DFT results

wurtzite AlN co-doped with Ga (16.7% of cation sites) and La (16.7% of cation sites), zero pressure, one Al32Ga8La8N48 SQS, single-domain state / HSE06 (remark: not checked against measurements) / elastic constant C11: 280 GPa / elastic constant C12: 124 GPa / elastic constant C13: 101 GPa / elastic constant C33: 307 GPa / elastic constant C44: 79 GPa
Y-doped rocksalt Al0.67Sc0.33N with 16.7% of the cation sites substituted, zero stress, one Al24Sc16Y8N48 special quasirandom structure (SQS) / r2SCAN+rVV10 / mean net Bader charge of Al: 2.50 e / mean net Bader charge of Sc: 1.89 e / mean net Bader charge of Y: 1.96 e / mean net Bader charge of N: -2.21 e
hydroxylated m-HfO2(-111) slab with 2.3 singly coordinated and 2.3 bridge-bonded OH groups per nm² of surface, surface O atom (bonded to 3 Hf, and to Zr of the adsorbate; 1.4 Å below the adsorbate-free surface's top heavy atom) beside intact adsorbed ZrCl4, coverage = 0.76/nm2 / r2SCAN ΔSCF on r2SCAN+rVV10 geometries (remark: its lab check passed, but had no case like this; at best metastable, as a reacted form is lower; a bond of the surface opens) / O 1s core-level binding energy (CLBE, from the surface's pre-adsorption vacuum level, aligned to one measured peak): 535.45 eV / binding energy offset of the oxygen 1s photoemission peak from the substrate's own peak: 0.25 eV / O 1s CLS in the initial-state approximation, relative to the substrate peak: 0.29 eV / O 1s final-state shift vs. the substrate line: -0.04 eV
amorphous HfO2 between TaN(001) electrodes, Ta atom (bonded to 6 N at 2.21 to 2.29 Å and 1 Ta at 2.75 Å; 2.2 Å into the electrode from the electrode's outer plane) in a stack / PBEsol ΔSCF on r2SCAN geometries (remark: atoms' shifts narrowly missed their lab check; one small model of the interface) / Ta 4f chemical shift with respect to TaF5 vapour (solid's binding energy from the Fermi level, vapour's from the vacuum level): -11.66 eV / shift in Ta 4f binding energy from its average over the electrode's interior tantalum atoms: -0.33 eV / initial-state Ta 4f CLS (vs. electrode interior average): -0.34 eV / screening part of the Ta 4f XPS chemical shift, measured from the mean peak position inside the electrode: 0.01 eV
the aqueous cleavage of the Si-Ge bond of SiH2(GeH3)-GeH3 (a cluster model of SiGe) by water (helped by F⁻), 3 further explicit waters, etchant at 1 mol/L, direct path with no adduct / LC-ωPBE-D3(BJ)/SMD//B3LYP-D4 (remark: this method missed its lab check; ωB97M-V's barriers for Ge and SiGe are far above those from measured etch rates) / ΔG‡(25 °C, largest rise from reactants or any earlier minimum): 112.3 kJ mol⁻¹ / per-bond log10 TST rate (rate in s⁻¹) for 1 M etchant at T = 25 °C: -6.9
a-InGaZnO4 (cooling rate 270 K/ps), O atom (bonded to 2 In and 1 Zn; 2.87 Å from the defect) at an O vacancy holding one H (charge +1; as H on metal; the missing O was bonded to 1 In, 1 Ga and 2 Zn; nearest metals Ga at 1.9 Å, Zn at 2.4 Å, Zn at 2.5 Å, In at 2.8 Å and Ga at 3.3 Å) / r2SCAN (remark: not checked against measurements; a learned potential made the glass; without the cell's charged background, about 0.2 eV higher per unit of positive charge; with the core hole its sign may differ) / initial-state O 1s binding energy relative to the average for oxygen in the defect-free film: -0.46 eV / initial-state O 1s core-level binding energy shift relative to the same atom in the defect-free structure: 0.34 eV
atomic C adlayer on Rh(111), slab cell with a surface area of 1.01 nm² / rev-vdW-DF2 / average formation energy per adsorbed species at 11.9 per square nanometre, relative to CH4 and H2 in the gas phase: 2.48 eV
amorphous In-Ga-Zn-O (In:Ga:Zn = 1:3:2), Zn atom (neighbours O at 1.92, 1.94, 1.95 and 2.08 Å; nearest metal Zn at 2.80 Å; 2.45 Å from the defect) at interstitial H (charge 0; as H on metal; nearest metals Zn at 1.9 Å, Zn at 2.5 Å, Ga at 2.5 Å, Zn at 2.7 Å and Ga at 3.0 Å) / LAK on r2SCAN geometries (remark: a learned potential made the glass; the structure isn't a minimum in HSE06; this form is never the stable one in HSE06) / spin-up minus spin-down s-electron count in the atomic PAW sphere: -0.003 electrons / p component of the local spin magnetization in the PAW sphere: -0.003 electrons / local d spin magnetization in the PAW sphere: 0.003 electrons